DFT results

Formula & Symmetry & Case & Method & Remark & Result \\
\hline
amorphous InGaZnO_x (In/Ga/Zn molar ratio 1/1/4) & - & In atom (bonded to 6 O; 3.52 Å from the defect) at an O vacancy holding one H (charge +1; as H on metal; the missing O was bonded to 1 In, 1 Ga and 1 Zn; nearest metals In at 1.8 Å, Zn at 2.5 Å, Ga at 2.6 Å, In at 3.2 Å and Zn at 3.4 Å) & HSE06 on r2SCAN geometries & such values missed their lab check, which had only other elements; a learned potential made the glass & C_Q (e²qQ/h) of ¹¹⁵In -218 MHz \\
the aqueous cleavage of the Si-Si bond of SiH(OH)-SiH2 in the ring SiH(OH)(SiH2)4 (a cluster model of amorphous silicon) by OH⁻ & - & 3 further explicit waters, etchant at 1 mol/L, direct path with no adduct & r2SCAN-D4/SMD//B3LYP-D4 & this method missed its lab check & Gibbs free energy of the reactant complex relative to the separated reactants at 25 °C -19.6 kJ mol⁻¹; Gibbs energy of activation Δ‡G at 25 °C for step 1 (silicon–oxygen bond formation, silicon–silicon bond cleavage and hydrogen transfer) referenced to the separated reactants 55.2 kJ mol⁻¹; G(intermediate) − G(separated reactants) at 25 °C (bond broken, new group on the center) -28.6 kJ mol⁻¹; Gibbs free energy of the second transition state (H transfer) relative to the separated reactants at 25 °C -28.4 kJ mol⁻¹; ΔG of the product complex vs. separated reactants (25 °C) -106.8 kJ mol⁻¹ \\
bare (110) face of tungsten & - & reaction C2H5O* → C2H5* + O* at a full inhibitor layer of ethanol (bound by EtOH → C2H5O* + ½ H2; 6.7 per nm²), 1.48 nm² supercell & RPBE//r2SCAN+rVV10 & r2SCAN+rVV10 missed its lab check on layers' densities and losses; a lower path may exist & activation energy E$_{a}$ 0.99 eV \\
bare α-Al2O3(0001) & - & ordered monolayer of the carboxylic acid C12H24O3 (R-COOH → RCOO* + H*, R = 11-hydroxyundecyl, H* on a surface anion), 2.56 molecules per nm², 1 per cell & rev-vdW-DF2 & this kind of calculation missed its lab check; such tilts were far too large & chain tilt with respect to the substrate normal 61 deg \\
Hg & R$\bar{3}$m & geometry optimized at the r²SCAN level & LAK + Boltzmann transport with a constant mean free path & the same calculation in r2SCAN missed its lab check; the lattice has imaginary phonons at 295 K in one or more functionals & apparent carrier conc. n$_{Hall}$ at 295 K (from magnitude of avg. R$_{H}$) 7.95 ×10²² cm⁻³; Hall mobility per nm of mean free path at 295 K 0.563 cm²/Vs \\
CoSi2 & Fm-3m & free-standing 0.46 nm diameter [110] nanowire, 5 atoms per repeat, as Co2Si3, 300 K, current along the wire & PBEsol on rescaled r2SCAN geometries & not checked against measurements; functionals differ widely on its moments; very sensitive to the Fermi level & Sharvin conductance 2.97 G₀; Sharvin conductance per unit cross section G$_{Sh}$/A 1.38 ×10¹⁵ S/m²; ballistic conductance per unit area relative to bulk 1.72; electrical conductivity normalized to the bulk value for the same constant relaxation time 1.22; majority-spin fraction of the ballistic conductance 41 % \\
hexagonal VSi$_{2}$ & - & geometry optimized at the r²SCAN level & PBEsol & - & Sharvin conductance per unit area through the (0001) plane 0.438 ×10¹⁵ S/m²; Sharvin conductance per unit area through the (10$\bar{1}$0) plane 0.425 ×10¹⁵ S/m²; Sharvin conductance per unit area through the (11$\bar{2}$0) plane 0.431 ×10¹⁵ S/m²; Sharvin conductance per unit area through the (10$\bar{1}$1) plane 0.461 ×10¹⁵ S/m² \\
N vacancy in the near-interface region of SiO$_{2}$ on polar-face GaN & - & depth 5.9 Å in GaN, interface 2 = N-polar (000$\bar{1}$) GaN meeting SiO$_{2}$, 4 Ga nearest neighbours & HSE06 & one site in one model; a metastable level; not converged with the cell's size; an unsure charge correction; this method missed its lab check & +3/+2 CTL relative to the GaN VBM 0.72 eV; E$_{CBM}$(GaN) − ε(+3/+2) 2.49 eV; thermodynamic transition level ε(+3/+2) relative to the valence band maximum of amorphous SiO$_{2}$ 1.80 eV; E$_{CBM}$(a-SiO$_{2}$) − ε(+3/+2) 5.67 eV \\